amorphous InGaZnO4 of low density (5.53 g/cm³), In atom (bonded to 5 O; to 6 O without the defect; 2.43 Å from the defect) at an O vacancy holding two H (charge 0; as two H on metals; the missing O was bonded to 3 In and 1 Ga; nearest metals Ga at 1.9 Å, In at 2.3 Å, In at 2.4 Å, In at 2.8 Å and In at 3.6 Å) | HSE06 on r2SCAN geometries (remark: such values missed their lab check, which had only other elements; a learned potential made the glass; includes a lasting rearrangement of the glass) | ¹¹⁵In quadrupolar coupling constant C_Q -278 MHz
amorphous In-Ga-Zn oxide (In:Ga:Zn = 4:1:1), In atom (bonded to 4 O at 2.04 to 2.13 Å), defect-free, quenched sample 1 | r2SCAN (remark: such values missed their lab check, which had only other elements; a learned potential made the glass) | ¹¹⁵In quadrupolar coupling constant C_Q -256 MHz | quadrupolar asymmetry parameter η_Q 0.79
amorphous In-Ga-Zn oxide (In:Ga:Zn = 10:1:1), In atom (bonded to 6 O; to 5 O without the defect; 3.74 Å from the defect) at an O vacancy (charge +2; the missing O was bonded to 4 In; nearest metals In at 2.1 Å, In at 2.3 Å, In at 2.7 Å, In at 2.9 Å and In at 3.2 Å) | HSE06 on r2SCAN geometries (remark: such values missed their lab check, which had only other elements; a learned potential made the glass) | ¹¹⁵In quadrupolar coupling constant C_Q -334 MHz
non-crystalline In-Zn oxide of metal composition In:Zn = 5:1, In atom (bonded to 6 O; 3.71 Å from the defect) at an O vacancy (charge 0; the missing O was bonded to 1 In and 2 Zn; nearest metals In at 1.7 Å, Zn at 1.7 Å, Zn at 2.6 Å, In at 3.5 Å and In at 3.6 Å) | r2SCAN (remark: such values missed their lab check, which had only other elements; a learned potential made the glass; the sign means little, as η is near 1) | ¹¹⁵In quadrupolar coupling constant C_Q -260 MHz | quadrupolar asymmetry parameter η_Q 0.99
amorphous In-Ga-Zn oxide (In:Ga:Zn = 2:1:1), In atom (bonded to 5 O; to 6 O without the defect; 2.45 Å from the defect) at an O vacancy (charge +2; the missing O was bonded to 2 In and 1 Zn; nearest metals In at 2.5 Å, In at 2.5 Å, Zn at 2.6 Å, Ga at 2.7 Å and Ga at 3.4 Å) | r2SCAN (remark: such values missed their lab check, which had only other elements; a learned potential made the glass; the sign means little, as η is near 1) | ¹¹⁵In quadrupolar coupling constant C_Q -286 MHz | quadrupolar asymmetry parameter η_Q 0.99
a-InGaZnO (In:Ga:Zn = 4:2:3), In atom (bonded to 5 O at 2.08 to 2.19 Å), quenched sample no. 1, free of defects | HSE06 on r2SCAN geometries (remark: such values missed their lab check, which had only other elements; a learned potential made the glass) | ¹¹⁵In quadrupolar coupling constant C_Q 284 MHz
a-InGaZnO (In:Ga:Zn = 5:1:6), In atom (bonded to 5 O; 3.76 Å from the defect) at an O vacancy holding one H (charge -1; as H on metal; the missing O was bonded to 2 In and 2 Zn; nearest metals Zn at 2.0 Å, Zn at 2.1 Å, In at 2.1 Å, In at 2.3 Å and In at 3.7 Å) | r2SCAN (remark: such values missed their lab check, which had only other elements; a learned potential made the glass; metals trap two of the electrons, and in HSE06 such forms are almost never as stable as charge +1; includes a lasting rearrangement of the glass) | ¹¹⁵In quadrupolar coupling constant C_Q -233 MHz | quadrupolar asymmetry parameter η_Q 0.56
amorphous In-Ga oxide (In:Ga = 1:1), In atom (bonded to 4 O; to 5 O without the defect; 3.87 Å from the defect) at an O vacancy (charge 0; the missing O was bonded to 1 In and 2 Ga; nearest metals Ga at 1.5 Å, Ga at 1.6 Å, In at 2.3 Å, In at 3.5 Å and Ga at 3.6 Å) | HSE06 on r2SCAN geometries (remark: such values missed their lab check, which had only other elements; a learned potential made the glass; includes a lasting rearrangement of the glass) | ¹¹⁵In quadrupolar coupling constant C_Q -329 MHz